Calculated properties

Compound & Case & Theory & Remark & Result \\
\hline
the aqueous cleavage of the Si-O bond of Si(OH)3-OGa(OH)2(H2O) (a cluster model of a silicate of Ga) by F⁻ & 3 further explicit waters, etchant at 1 mol/L, associative path & LC-ωPBE-D3(BJ)/SMD//B3LYP-D4 & this method missed its lab check; the change with temperature is unreliable; a lower path may exist; the metal has fewer neighbors than in many solids, so may react far more easily than its film; the metal may hold too few waters; forms with a further bridge, which can be much lower, were left out & log10 of the Eyring rate per bond in s⁻¹ (80 °C, 1 mol/L of etchant) 2.5 \\
the aqueous cleavage of the Hf-N bond of Hf(OH)3-NHHf(OH)3 (a cluster model of the oxidised surface of a nitride of Hf) by H2O2 (keeping its O-O bond) & 3 further explicit waters, etchant at 1 mol/L, a path on which the metal first binds the new group & ωB97M-V/C-PCM//B3LYP-D4 & this method missed its lab check; the metal has fewer neighbors than in many solids, so may react far more easily than its film; the metal may hold too few waters; ωB97M-V's barriers on metals are below measured ones; forms with a further bridge, which can be much lower, were left out & log10 of the Eyring rate per bond in s⁻¹ (25 °C, 1 mol/L of etchant) -1.1 \\
the aqueous cleavage of the Si-Si bond of Si(OH)3-Si(SiH3)3 (a cluster model of silicon) by HF2⁻ & 3 further explicit waters, etchant at 1 mol/L, associative path & r²SCAN-D4/SMD//B3LYP-D4 & this method missed its lab check; the change with temperature is unreliable & log10 of the Eyring rate per bond in s⁻¹ (80 °C, 1 mol/L of etchant) 5.0 \\
the aqueous cleavage of the Si-O bond of Si(OSiH3)F2-OSiH3 (a cluster model of SiO2) by acid hydrolysis with H3O⁺ & 2 further explicit waters, etchant at 1 mol/L, associative path & DLPNO-CCSD(T)/CBS//B3LYP-D4 plus ωB97M-V/SMD solvation & this method missed its lab check; the change with temperature is unreliable; a lower path may exist; probably too high, as the hydronium must stay beside the bond & log10 of the Eyring rate per bond in s⁻¹ (80 °C, 1 mol/L of etchant) -2.2; log10 of the Eyring rate per bond in s⁻¹ (160 °C, 1 mol/L of etchant) -1.0 \\
the aqueous cleavage of the Si-H bond of Si(SiH3)3-H (a cluster model of silicon) by OH⁻ & 1 further explicit water, etchant at 1 mol/L, associative path & r²SCAN-D4/SMD//B3LYP-D4 & this method missed its lab check; the change with temperature is unreliable; with so few waters the barrier may be far off & log10 of the Eyring rate per bond in s⁻¹ (80 °C, 1 mol/L of etchant) 4.6 \\
the aqueous cleavage of the Si-O bond of Si(OSiH3)(OH)2-OSiH3 (a cluster model of SiO2) by H3PO4 & 1 further explicit water, etchant at 1 mol/L, associative path & r²SCAN-D4/SMD//B3LYP-D4 & this method missed its lab check; the change with temperature is unreliable & log10 of the Eyring rate per bond in s⁻¹ (80 °C, 1 mol/L of etchant) 0.5; log10 of the Eyring rate per bond in s⁻¹ (160 °C, 1 mol/L of etchant) 0.7 \\
aqueous oxidation of the Si-H bond of Si-H on the dimer of a nine-atom cage cut from Si(100) and capped with H (a cluster model of silicon) by H2O2 with HCl & extra explicit H2O: 3, etchant: 1 M and preassociated, oxidation: single-step & r²SCAN-D4/SMD//B3LYP-D4 & this method missed its lab check; the change with temperature is unreliable & log10 of the Eyring rate per bond in s⁻¹ (80 °C, 1 mol/L of preassociated etchant) -0.3 \\
aqueous acid hydrolysis of the Si-H bond of Si(SiH3)2F-H, a cluster model of silicon, with H3O⁺ & 3 additional explicit water molecules, 1 M etchant, associative mechanism & r²SCAN-D4/SMD//B3LYP-D4 & this method missed its lab check; the change with temperature is unreliable; probably too high, as the hydronium must stay beside the bond & log10 of the Eyring rate per bond in s⁻¹ (80 °C, 1 mol/L of etchant) -1.6; log10 of the Eyring rate per bond in s⁻¹ (160 °C, 1 mol/L of etchant) -0.7 \\
hydrolytic cleavage of the silicon–oxygen bond of the SiO2 model compound Si(OSiH3)(OH)2-OH by H3O⁺ in aqueous acid & 3 additional explicit water molecules, 1 M etchant, associative mechanism & PBE0-D3(BJ)/SMD//B3LYP-D4 & this method missed its lab check; the change with temperature is unreliable; probably too high, as the hydronium must stay beside the bond & log10 of the Eyring rate per bond in s⁻¹ (80 °C, 1 mol/L of etchant) 0.9; log10 of the Eyring rate per bond in s⁻¹ (160 °C, 1 mol/L of etchant) 1.2 \\
B-O bond of BF2-OSi(OH)3 (model cluster of borosilicate glass) cleaved in water by HF with added H3PO4 & 3 more waters included explicitly, 1 mol dm⁻³ etchant with its components already associated, proceeds associatively & LC-ωPBE-D3(BJ)/SMD//B3LYP-D4 & this method missed its lab check; the change with temperature is unreliable; rough, as its top isn't a saddle & log10 of the Eyring rate per bond in s⁻¹ (80 °C, 1 mol/L of preassociated etchant) 0.2; log10 of the Eyring rate per bond in s⁻¹ (160 °C, 1 mol/L of preassociated etchant) 2.9 \\
aqueous-phase rupture of the Si–O linkage in Si(OH)F2-OSi(OH)3, a cluster mimicking SiO2, by OH⁻ in the presence of N(CH3)4⁺ & 3 more waters included explicitly, 1 mol dm⁻³ etchant with its components already associated, proceeds associatively & PBE0-D3(BJ)/SMD//B3LYP-D4 & this method missed its lab check; the change with temperature is unreliable & log10 of the Eyring rate per bond in s⁻¹ (80 °C, 1 mol/L of preassociated etchant) 2.9 \\
the aqueous cleavage of the Ti-O bond of TiF3-OSi(OH)3 (a cluster model of a silicate of Ti) by HF with H3O⁺ & 3 further explicit waters, etchant at 1 mol/L, its parts already together, a path on which the metal first binds the new group & LC-ωPBE-D3(BJ)/SMD//B3LYP-D4 & this method missed its lab check; the change with temperature is unreliable; the metal has fewer neighbors than in many solids, so may react far more easily than its film; the metal may hold too few waters; ωB97M-V's barriers on metals are below measured ones; forms with a further bridge, which can be much lower, were left out & log10 of the Eyring rate per bond in s⁻¹ (80 °C, 1 mol/L of preassociated etchant) 7.9 \\
aqueous cleavage of the Si-Si bond of SiH2-Si on an edge of a ten-atom silicon cage capped with H, as on a (100) face (a cluster model of silicon), by water (helped by NH3) & direct mechanism with no adduct intermediate, 3 additional explicit waters, etchant concentration 1 mol/L & ωB97M-V/C-PCM//B3LYP-D4 & this method missed its lab check; the change with temperature is unreliable & log10 of the Eyring rate per bond in s⁻¹ (80 °C, 1 mol/L of etchant) -0.4 \\
aqueous cleavage of the Si-O bond of SiH2(SiH3)-OH (a cluster model of silicon) by acid hydrolysis with H3O⁺ & 3 additional explicit water molecules, 1 M etchant, associative mechanism & PBE0-D3(BJ)/SMD//B3LYP-D4 & this method missed its lab check; the change with temperature is unreliable; probably too high, as the hydronium must stay beside the bond & log10 of the Eyring rate per bond in s⁻¹ (80 °C, 1 mol/L of etchant) 4.3; log10 of the Eyring rate per bond in s⁻¹ (160 °C, 1 mol/L of etchant) 4.4 \\
the aqueous cleavage of the Ge-Ge bond of Ge(GeH3)(OH)2-GeH3 (a cluster model of germanium) by HF2⁻ & 4 further explicit waters, etchant at 1 mol/L, associative path & r²SCAN-D4/SMD//B3LYP-D4 & this method missed its lab check; the change with temperature is unreliable; ωB97M-V's barriers for Ge and SiGe are far above those from measured etch rates & log10 of the Eyring rate per bond in s⁻¹ (80 °C, 1 mol/L of etchant) -4.0 \\
the aqueous cleavage of the Si-H bond of Si(OSiH3)2(SiH3)-H (a cluster model of silicon's native oxide) by water (helped by H3PO4) & 3 further explicit waters, etchant at 1 mol/L, associative path & LC-ωPBE-D3(BJ)/SMD//B3LYP-D4 & this method missed its lab check; the change with temperature is unreliable & log10 of the Eyring rate per bond in s⁻¹ (80 °C, 1 mol/L of etchant) -4.0; log10 of the Eyring rate per bond in s⁻¹ (160 °C, 1 mol/L of etchant) -3.0 \\